Calculated properties

Al6As3P2Sb (#25) | GGA-PBEsol | lowest optical phonon at the zone centre (negative if imaginary) 56.96 cm⁻¹